DFT results

[r2SCAN+rVV10] Ag(111) surface carrying 3.5 adsorbed sulfur atoms per nm², with no termination before adsorption, reaction H2S(g) → S(surface) + H2(g), periodic surface cell, 0.86 nm² in area (remark: this method missed its lab check): integral reaction energy at this coverage, averaged from zero coverage = -0.61 eV
[RPBE//r2SCAN+rVV10] initially bare diamond(100), with symmetric dimers (2×1), after adsorbing 4.0 HCl per nm², reaction HCl(g) → HCl(surface, split or whole), periodic surface cell, 1.01 nm² in area (remark: r2SCAN+rVV10 missed its lab check on metals; r2SCAN+rVV10's magnetism here may be an artefact): integral reaction energy at this coverage, averaged from zero coverage = -2.73 eV, ΔE_r averaged over the coverage interval starting at 1.0 nm⁻² and ending at this coverage = -2.74 eV
[HSE06//r2SCAN+rVV10] rearranged form of bare monoclinic ZrO2(001), after replacing 5.6 O per nm² by 2 Br each, reaction O(surface) + Br2(g) → 2 Br(surface) + 1/2 O2(g), 1.07 nm² cell (remark: not checked against measurements; a rebuilt layer, which a real surface needn't reach): integral reaction energy at this coverage, averaged from zero coverage = 0.56 eV
[HSE06//r2SCAN+rVV10] tetragonal SrTiO3(001) (SrO termination), clean at the outset, after O→F exchange of 9.9 O per nm² with 2 F per O removed, reaction O(surface) + 2 HF(g) → 2 F(surface) + H2O(g), periodic surface cell, 1.21 nm² in area (remark: not checked against measurements; a rebuilt layer, which a real surface needn't reach): integral reaction energy at this coverage, averaged from zero coverage = -2.31 eV, ΔE_r averaged over the coverage interval starting at 7.4 nm⁻² and ending at this coverage = -2.12 eV
[r2SCAN+rVV10] Rh(100) surface carrying 3.5 adsorbed chlorine atoms per nm², with no termination before adsorption, reaction Cl(g) → Cl(surface), periodic surface cell, 1.15 nm² in area (remark: this method missed its lab check; its electronic state is in doubt): integral reaction energy at this coverage, averaged from zero coverage = -4.03 eV
[r2SCAN+rVV10] (0001) surface of GaN, three quarters of its topmost gallium atoms capped by OH and the remainder by H2O, following adsorption of 3.8 HF per square nanometer, reaction HF(g) → HF(surface, split or whole), periodic surface cell, 1.05 nm² in area (remark: not checked against measurements; a rebuilt layer, which a real surface needn't reach; the polar slab has an unscreened field; the starting surface has a lower form): integral reaction energy at this coverage, averaged from zero coverage = -1.54 eV, ΔE_r averaged over the coverage interval starting at 1.9 nm⁻² and ending at this coverage = -1.43 eV
[r2SCAN+rVV10] H/β-Si3N4(10-10) (1.5 adatoms per nm² on the initially bare surface), reaction H(g) → H(surface), periodic surface cell, 1.32 nm² in area (remark: not checked against measurements): integral reaction energy at this coverage, averaged from zero coverage = -3.96 eV
[HSE06//r2SCAN+rVV10] La2O3(0001) (hexagonal), starting from the bare surface, with 3.3 O per square nanometre exchanged for 2 Br apiece, reaction O(surface) + Br2(g) → 2 Br(surface) + 1/2 O2(g), periodic surface cell, 1.20 nm² in area (remark: not checked against measurements; a rebuilt layer, which a real surface needn't reach): integral reaction energy at this coverage, averaged from zero coverage = -1.52 eV
[r2SCAN+rVV10] Co(0001) surface carrying 19.0 adsorbed chlorine atoms per nm², with no termination before adsorption, reaction Cl(g) → Cl(surface), periodic surface cell, 0.63 nm² in area (remark: this method missed its lab check; a lower structure may exist; a rebuilt layer, which a real surface needn't reach): integral reaction energy at this coverage, averaged from zero coverage = -3.09 eV
[rev-vdW-DF2//r2SCAN+rVV10] Ta(110) surface carrying 1.1 adsorbed oxygen atoms per nm², with no termination before adsorption, reaction H2O(g) → O(surface) + H2(g), periodic surface cell, 0.92 nm² in area (remark: r2SCAN+rVV10 missed its lab check): integral reaction energy at this coverage, averaged from zero coverage = -2.61 eV
[r2SCAN+rVV10] initially bare rutile SnO2(110), after adsorbing 7.0 HBr per nm², reaction HBr(g) → HBr(surface, split or whole), 1.29 nm² cell (remark: not checked against measurements; a rebuilt layer, which a real surface needn't reach; sensitive to the slab's thickness): integral reaction energy at this coverage, averaged from zero coverage = -1.64 eV, ΔE_r averaged over the coverage interval starting at 4.7 nm⁻² and ending at this coverage = -0.62 eV
[rev-vdW-DF2//r2SCAN+rVV10] Si0.5Ge0.5(100) p(2×2) buckled-dimer surface with 8.2 Cl atoms nm⁻² adsorbed on the initially clean surface, reaction 1/2 Cl2(g) → Cl(surface), periodic surface cell, 1.23 nm² in area (remark: r2SCAN+rVV10 missed its lab check on metals; a rebuilt layer, which a real surface needn't reach; one random arrangement of the alloy): integral reaction energy at this coverage, averaged from zero coverage = -2.12 eV, ΔE_r averaged over the coverage interval starting at 6.5 nm⁻² and ending at this coverage = -1.61 eV
[rev-vdW-DF2//r2SCAN+rVV10] F-substituted m-WO3(001), initially bare, with 2.8 O per nm² removed and 2 F added for each, reaction O(surface) + 2 HF(g) → 2 F(surface) + H2O(g), periodic surface cell, 1.08 nm² in area (remark: not checked against measurements): integral reaction energy at this coverage, averaged from zero coverage = -0.70 eV, ΔE_r averaged over the coverage interval starting at 1.8 nm⁻² and ending at this coverage = -0.69 eV
[rev-vdW-DF2//r2SCAN+rVV10] initially bare 4H-SiC(11-20) after adsorption of 1.9 H per nm², reaction 1/2 H2(g) → H(surface), periodic surface cell, 1.07 nm² in area (remark: r2SCAN+rVV10 missed its lab check on metals): integral reaction energy at this coverage, averaged from zero coverage = -1.20 eV
[rev-vdW-DF2//r2SCAN+rVV10] S-covered Si(100) at 13.5 S atoms/nm², starting from the clean p(2×2) buckled-dimer surface, reaction H2S(g) → S(surface) + H2(g), periodic surface cell, 1.18 nm² in area (remark: r2SCAN+rVV10 missed its lab check on metals; a rebuilt layer, which a real surface needn't reach): integral reaction energy at this coverage, averaged from zero coverage = -1.30 eV
[rev-vdW-DF2//r2SCAN+rVV10] S-adsorbed ZrN(100) (θ = 7.2 S/nm², initially adsorbate-free surface), reaction H2S(g) → S(surface) + H2(g), periodic surface cell, 0.84 nm² in area (remark: not checked against measurements; a rebuilt layer, which a real surface needn't reach; the slab may be too thin): integral reaction energy at this coverage, averaged from zero coverage = -1.46 eV